Computed values

formula  symmetry  case  method  remark  result
Ge2 S3  Pnma, orthorhombic  selenium dopant on a sulfur site, 4c site at fractional coordinates (0.27, 0.25, 0.71), growth optimized for forming this defect  r²SCAN+rVV10 with HSE06 band edges  -  formation energy (charge 0, Fermi level at VBM) 0.09 eV
monoclinic hafnia  -  defect pair of a titanium dopant on a hafnium site and a fluorine interstitial defect  DFT-HSE06  the host may rearrange around Ti_Hf–F_i(0); Ti_Hf–F_i can rearrange into a lower defect; the host may rearrange around F_i(0); F_i can rearrange into a lower defect  binding energy (Ti_Hf^{0} + F_i^{0} -> (Ti_Hf–F_i)^{0}, positive if bound) 0.23 eV
Mn-Co-Al compound MnCo5Al6  Cmmm, orthorhombic  (100) slab, terminated by MnCo5Al6 over MnCo5Al6  DFT-r2SCAN  -  surface energy 2.1 J/m^2
As26 Ga27 N1  P1, triclinic  hydrogen interstitial defect, growth conditions most conducive to defect formation  r²SCAN with HSE06 band edges  -  formation energy (charge +1, Fermi level at VBM) 0.35 eV; formation energy (charge 0, Fermi level at VBM) 1.22 eV; formation energy (charge -1, Fermi level at VBM) 2.55 eV
AgIn3As2S2  P-4m2  (114) surface, ending in AgIn3As2S2 over AgIn3As2S2  r²SCAN+rVV10  -  surface energy 0.6 J/m^2
Sr3Ge2N2  P21/m  (001) surface, ending in Sr (out of SrGe) over N, Ge (out of SrGe) and Sr  DFT-r2SCAN  -  work function φ 2.5 eV
CoSbS  Pbca  (010) surface, ending in Sb over Co, from the bulk band edges  DFT-r2SCAN  -  ionisation energy 5.2 eV
cadmium tin bromide (Cd2SnBr6)  C2/m, monoclinic  -  r²SCAN+rVV10  -  formation energy from the elements -0.9 eV/atom
K2Ca6Si4O15  P2/c  Li on Ca's site, site 2e at 0 0.7 0.25  r²SCAN with HSE06 band edges  further charges may be stable  emission FWHM at 300 K for electron capture in charge state 0 0.74 eV
ordered Ge0.5Si0.5S2  I-4, tetragonal  antimony dopant on a germanium site  r²SCAN with HSE06 band edges  -  ZPL (h⁺ capture at q = 0) 1.82 eV; E_rel (h⁺ capture at q = 0) 0.73 eV; average phonon energy ⟨ħω⟩ for hole trapping at a defect of charge 0 28 meV; Huang–Rhys factor S (lower bound, hole capture, q = 0) 26.3; classical barrier for nonradiative hole capture in charge state 0 0.40 eV; emission maximum assuming radiative hole capture by a center of charge 0 1.09 eV
SrSeO4  P21/c  N on O's site, site 4e at 0.33 0.61 0.02  r²SCAN with HSE06 band edges  further charges may be stable  ZPL (h⁺ capture at q = -1) 3.33 eV; E_rel (h⁺ capture at q = -1) 1.71 eV; average phonon energy ⟨ħω⟩ for hole trapping at a defect of charge -1 48 meV; classical barrier for nonradiative hole capture in charge state -1 0.39 eV; emission maximum assuming radiative hole capture by a center of charge -1 1.63 eV; emission linewidth at 300 K for hole capture by the -1 charge state 0.79 eV
Cu2Fe2Ge4O13  P21/m  -  r²SCAN+U  -  magnetic moment 0.0 μB per atom
molybdenum ditelluride (MoTe2)  P-6m2, hexagonal  hydrogen interstitial defect  r²SCAN+rVV10 with HSE06 band edges  -  unpaired-electron count n_unp at a net charge of +1 0.00; unpaired-electron count n_unp at a net charge of 0 1; unpaired-electron count n_unp at a net charge of -1 0.00
alpha-calcium silicon nitride  -  silicon self-interstitial  DFT-HSE06  -  (+4/+2) charge transition level above the VBM 1.76 eV; (+4/+2) charge transition level below the CBM 2.99 eV; (+2/0) charge transition level above the VBM 2.47 eV; (+2/0) charge transition level below the CBM 2.28 eV; (0/-1) charge transition level above the VBM 2.64 eV; (0/-1) charge transition level below the CBM 2.11 eV
hafnium tantalum carbide (Hf2Ta2C3)  C2/m, monoclinic  (001) slab, terminated by Ta over C  DFT-r2SCAN  -  direction-averaged surface stress (tensile positive) 1.7 N/m
3C-silicon carbide  -  defect pair of a boron dopant on a silicon site and a carbon antisite on the silicon site  DFT-HSE06  -  binding energy (B_Si^{+1} + C_Si^{0} -> (B_Si–C_Si)^{+1}, positive if bound) 0.90 eV; binding energy (B_Si^{0} + C_Si^{0} -> (B_Si–C_Si)^{0}, positive if bound) 0.47 eV; binding energy (B_Si^{-1} + C_Si^{0} -> (B_Si–C_Si)^{-1}, positive if bound) -0.05 eV